Bis(cyclopentadienyl)nickel adsorbed on a full inhibitor layer of aniline (bound by aniline → C6H6N* + ½ H2; 5.4 per nm²), less one molecule per cell, on bare Cu(111) (1.48 nm² cell) was studied in optB88-vdW//r2SCAN+rVV10 (remark: not checked against measurements), where its molecular adsorption energy, E(surface + molecule) − E(surface) − E(molecule) equals -0.73 eV. Within transition-state theory on rev-vdW-DF2//r2SCAN+rVV10, HfCl4 adsorbed on a full inhibitor layer of CF3C2H4SH (bound by CF3C2H4SH + OH* → C3H4SF3* + H2O; 3.3 per nm²), less one molecule per cell, on amorphous HfO$_{2}$ surface bearing 6.7 OH groups per nm² (1.19 nm² cell) (remark: not checked against measurements; one patch of a glass that a learned potential made; with estimated vibrations) is found to have an E$_{a}$(molecular desorption, 250 °C) in the Arrhenius rate law of 1.29 eV, a decadic logarithm of the molecular desorption rate constant in s⁻¹ at 150 °C of 1.9, a decadic logarithm of the molecular desorption rate constant in s⁻¹ at 250 °C of 4.8 and a decadic logarithm of the molecular desorption rate constant in s⁻¹ at 350 °C of 6.8. Tetrakis(dimethylamido)hafnium adsorbed on a full inhibitor layer of butyltrihydroxysilane (bound by Si(nBu)(OH)3 → SiC4H11O3* + ½ H2; 5.4 per nm²), less one molecule per cell, on clean W(110) surface (1.48 nm² cell, gas at 10 Pa) was studied in transition-state theory on optB88-vdW//r2SCAN+rVV10 (remark: not checked against measurements; the reference layer relaxed to a lower form; with estimated vibrations), where its log10 of the fractional coverage of physisorbed or chemisorbed intact molecules in equilibrium with the gas at 250 °C, not counting reactions equals -8.1. The reaction Ru(tmm)(CO)3 → Ru(tmm)(CO)2* + CO* (Ru(tmm)(CO)3 = tricarbonyl(trimethylenemethane)ruthenium) at a full inhibitor layer of 1,2-ethanedithiol (bound by ethanedithiol → C2H5S2* + ½ H2; 3.4 per nm²) on bare TiN(100) surface (1.78 nm² cell, gas at 10 Pa) was studied in transition-state theory on rev-vdW-DF2//r2SCAN+rVV10 (remark: not checked against measurements; an unconfirmed saddle; its electronic state is in doubt; the reference layer relaxed to a lower form; with estimated vibrations), where its log10 of the surface reaction rate constant relative to the adsorbed state, k in s⁻¹, T = 250 °C equals -4.5.